Computed values

| compound | space group | functional | volume per atom [Å³/atom] |
|---|---|---|---|
| Ga7P3As3Sb | R3m | r2SCANh | 22.3 |